Q: What does DFT (PBE) give for the (100) surface plane of β-Li₂SO₄ (8.1 Å slab)?
A: The average distance from each atom to its closest neighbor is 1.614 Å, the film thickness measured between the outermost atomic centers is 6.485 Å and the min. internuclear distance is 1.475 Å.

Q: What does DFT (PBEsol) give for a thin film exposing the (001) face of AuAl (approximately 12 Å thick, with Sn on the outermost Al sites)?
A: The average distance from each atom to its closest neighbor is 2.598 Å, the z_max − z_min of the atomic positions is 11.98 Å and the nearest-neighbour distance from a substitution site to the rest of the slab is 2.816 Å.

Task: estimate the DFT-LDA result for the (010) surface of TiSiO4 in Cmmm (15.6 Å film).
Answer: average distance from each atom to its closest neighbor 1.803 Å, film thickness measured between the outermost atomic centers 14.88 Å and min. internuclear distance 1.690 Å

Task: estimate the DFT (PBEsol) result for the (001) surface of MnFe2Co2 in C2/m (4.4 Å film).
Answer: average distance from each atom to its closest neighbor 2.332 Å, film thickness measured between the outermost atomic centers 3.287 Å and min. internuclear distance 2.307 Å

Q: What does DFT (PBEsol) give for the (110) surface plane of MoTi in #221 (6.6 Å slab)?
A: The average distance from each atom to its closest neighbor is 2.664 Å, the film thickness measured between the outermost atomic centers is 4.348 Å and the min. internuclear distance is 2.650 Å.

Task: estimate the DFT (PBEsol) result for the (010) surface plane of MgSnO₂ in #11 (3.5 Å slab).
Answer: average distance from each atom to its closest neighbor 2.003 Å, film thickness measured between the outermost atomic centers 1.822 Å and min. internuclear distance 1.960 Å

Q: What does DFT (r2SCAN) give for the (100) surface plane of anatase HfO₂ (4.0 Å slab)?
A: The average distance from each atom to its closest neighbor is 1.964 Å, the film thickness measured between the outermost atomic centers is 2.276 Å and the min. internuclear distance is 1.915 Å.

Task: estimate the DFT (PBEsol) result for the (110) surface plane of LiMg₂Pt in #225 (11.3 Å slab).
Answer: average distance from each atom to its closest neighbor 2.702 Å, film thickness measured between the outermost atomic centers 9.111 Å and min. internuclear distance 2.619 Å

Q: What does DFT-LDA give for the (11-20) surface of MoIr in P-6m2 (6.8 Å film)?
A: The average distance from each atom to its closest neighbor is 2.595 Å, the film thickness measured between the outermost atomic centers is 5.323 Å and the min. internuclear distance is 2.562 Å.

Task: estimate the DFT (PBE) result for the (101) surface plane of RuNiSi₄ in #123 (6.4 Å slab).
Answer: average distance from each atom to its closest neighbor 2.331 Å, film thickness measured between the outermost atomic centers 4.521 Å and min. internuclear distance 2.274 Å

Q: What does DFT (PBE) give for the (110) surface of RhNiAl2 in P4/mmm (8.4 Å film)?
A: The average distance from each atom to its closest neighbor is 2.493 Å, the film thickness measured between the outermost atomic centers is 6.426 Å and the min. internuclear distance is 2.423 Å.

Q: What does DFT (r2SCAN) give for the (110) surface plane of B3 AlSb (11.0 Å slab)?
A: The average distance from each atom to its closest neighbor is 2.660 Å, the film thickness measured between the outermost atomic centers is 9.241 Å and the min. internuclear distance is 2.639 Å.